Computed values

Q: What does r2SCAN give for SrPuN2 (P6_3/mmc, No. 194)?
A: The mean Bader charge (Sr) is 1.41 e, the mean Bader charge (Pu) is 1.97 e and the mean Bader charge (N) is -1.69 e.

Task: estimate the r2SCAN result for La2Rh3Sn (R-3m, No. 166).
Answer: mean Bader charge (La) 1.34 e, mean Bader charge (Rh) -0.92 e and mean Bader charge (Sn) 0.06 e

Task: estimate the r2SCAN result for NiCu2Au (P4/mmm, No. 123).
Answer: mean Bader charge (Ni) -0.03 e, mean Bader charge (Cu) 0.18 e and mean Bader charge (Au) -0.32 e

Task: estimate the r2SCAN result for YRhSi (P21/c).
Answer: mean Bader charge (Y) 1.72 e, mean Bader charge (Rh) -1.47 e and mean Bader charge (Si) -0.26 e

Task: estimate the r2SCAN result for BaAg4Sb2 (P4_2/mnm, No. 136).
Answer: mean Bader charge (Ba) 1.29 e, mean Bader charge (Ag) -0.04 e and mean Bader charge (Sb) -0.57 e

Q: What does r2SCAN give for Ag5PS4Br2 (Amm2, No. 38)?
A: The mean Bader charge (Ag) is 0.48 e, the mean Bader charge (P) is 1.38 e, the mean Bader charge (S) is -0.68 e and the mean Bader charge (Br) is -0.53 e.

Task: estimate the r2SCAN result for TaNb5Pt2 (P-4m2).
Answer: mean Bader charge (Ta) 0.71 e, mean Bader charge (Nb) 0.71 e and mean Bader charge (Pt) -2.12 e

Task: estimate the r²SCAN+rVV10 result for C10H13Cl3N4Ni (Cc, No. 9).
Answer: mean Bader charge (Ni) 1.11 e, mean Bader charge (C) 0.31 e, mean Bader charge (N) -1.33 e, mean Bader charge (H) 0.24 e and mean Bader charge (Cl) -0.68 e

Q: What does r2SCAN give for TaCrPd6 (P4/mmm, No. 123)?
A: The mean Bader charge (Ta) is 1.65 e, the mean Bader charge (Cr) is 0.94 e and the mean Bader charge (Pd) is -0.43 e.

Q: What does r2SCAN give for MnBe12 (I4/mmm, No. 139)?
A: The mean Bader charge (Mn) is 0.19 e and the mean Bader charge (Be) is 1.12 e.

Task: estimate the r2SCAN result for TaVO5 (P4/n).
Answer: mean Bader charge (Ta) 3.06 e, mean Bader charge (V) 2.34 e and mean Bader charge (O) -1.08 e

Task: estimate the r²SCAN+rVV10 result for C2H3N3OS (P-1, No. 2).
Answer: mean Bader charge (C) 1.29 e, mean Bader charge (H) 0.50 e, mean Bader charge (O) -1.25 e, mean Bader charge (N) -1.01 e and mean Bader charge (S) 0.19 e